Calculated properties

When a missing S atom (V_S) in lithium hexathiohypodiphosphate (Li4P2S6) (space group P-3m1) (6i position, fractional coordinates 0.44, 0.56, 0.75) is calculated with HSE06, the transition level ε(1+/2+) measured from the VBM is 0.24 eV, the transition level ε(1+/2+) measured down from the CBM is 3.48 eV, the transition level ε(0/1+) measured from the VBM is 0.53 eV and the transition level ε(0/1+) measured down from the CBM is 3.19 eV.
When a missing Zn atom (V_Zn) in Zn2SeS (space group R3m) (position 3a, x/a = 0, y/b = 0, z/c = 0.49) is calculated with HSE06 (remark: further charges may be stable), the transition level ε(1-/2+) measured from the VBM is 0.34 eV, the transition level ε(1-/2+) measured down from the CBM is 2.27 eV, the transition level ε(2-/1-) measured from the VBM is 0.68 eV and the transition level ε(2-/1-) measured down from the CBM is 1.93 eV.
When Al on Hf's site next to Ti on Hf's site in HfO2 (space group Pca21) is calculated with PBE0 (remark: the host may rearrange around Al_Hf–Ti_Hf(+1)), the transition level ε(0/1+) measured from the VBM is 1.00 eV.
We ran r2SCAN with HSE06 band edges on a Cl substitutional on O (Cl_O) in Pr2(HPO3)3·H2O (space group P2_1/c) (4e (0.34, 0.12, 0.8)) (remark: 4f levels left out) and found that its transition level ε(1-/1+) measured from the VBM is 4.71 eV and its transition level ε(1-/1+) measured down from the CBM is 2.72 eV.